{"compound": "PtLi₂Sb", "space_group": "#216", "method": "r²SCAN", "theoretical band gap [eV]": 0.00}
{"compound": "Na₃BF₆", "space_group": "#82", "method": "r2SCAN+rVV10", "ρ [g cm⁻³]": 2.69, "energy relative to competing phases [meV atom⁻¹]": 69, "energy of cohesion [eV per atom]": 4.55}
{"compound": "Cs₆OSe₂", "space_group": "#164", "method": "the Bethe-Salpeter equation (on r2SCAN's bands)", "S1 exciton binding energy (BSE) [eV]": 0.727, "first bright exciton energy above S1 [meV]": 438, "first bright exciton's total oscillator strength [per nm³]": 0.16, "lowest bright exciton oscillator strength for optimally polarised light [per nm³]": 0.2, "singlet–triplet exchange splitting of the lowest exciton [meV]": 17.2}
{"compound": "antiperovskite TlTi₃N", "method": "r2SCAN+rVV10", "magnetic moment [μB per atom]": 0.00}
{"compound": "Zr3PdN", "space_group": "I4/mcm", "method": "r2SCAN+rVV10", "magnetic moment [μB per atom]": 0.00}
{"compound": "Cu₂Sr₂I", "space_group": "#187", "method": "GGA-PBEsol", "electrical resistivity of a square nanowire 8 nm wide at 300 K [μΩ·cm]": 23.7}
{"compound": "NbAgRb₂Te₄", "space_group": "#70", "method": "r2SCAN, of the electrons alone, at long wavelengths", "linear birefringence": 0.322, "real part of the refractive index": 2.438}
{"compound": "Cd₃Rb₂", "space_group": "#147", "method": "r2SCAN+rVV10", "cell volume per atom [A^3/atom]": 48.5}
{"compound": "VTa₂B₄C", "space_group": "#166", "method": "r²SCAN", "ρ [g cm⁻³]": 10.68, "energy of cohesion [eV per atom]": 7.34, "DOS at EF [per eV per atom]": 0.235}
{"compound": "Sr₄GeP₄", "space_group": "#218", "method": "r2SCAN+rVV10", "cell volume per atom [A^3/atom]": 27.0}
{"compound": "YTe", "space_group": "P63/mmc", "method": "r2SCAN, from the optical spectrum", "free-carrier plasma frequency ωp [eV]": 2.39}
{"compound": "orthorhombic distrontium germanide", "space_group": "#62", "method": "r2SCAN+rVV10", "magnetic moment [μB per atom]": 0.00}
{"compound": "GeIrSe", "space_group": "P21/c", "method": "r2SCAN+rVV10", "conduction-band density of states effective mass [m_0]": 1.24, "effective electron mass mn* in the direction of lowest mass [m_0]": 0.78, "heaviest principal electron mass [m_0]": 1.80, "CB to CB+1 separation ΔE at the CBM k-point [eV]": 0.88, "hole DOS mass [m_0]": 1.12, "mh* along the lightest direction [m_0]": 0.44}
{"compound": "Cr₃GeC", "space_group": "#63", "system": "NSP calculation", "method": "r²SCAN", "cell volume per atom [A^3/atom]": 11.0}
{"compound": "double perovskite ScKCs₂Cl₆", "method": "an optimally tuned hybrid with spin-orbit coupling", "theoretical band gap [eV]": 8.11}
{"compound": "Cu₃NiY₄Si₄", "space_group": "#6", "method": "r²SCAN", "width of the photon-energy range with indefinite permittivity [eV]": 0.00, "C*ab": 3, "L*": 75, "a* (CIE 1976 L*a*b*)": 2, "color coordinate b*": 3, "minimum plasma frequency over polarization directions [eV]": 1.76}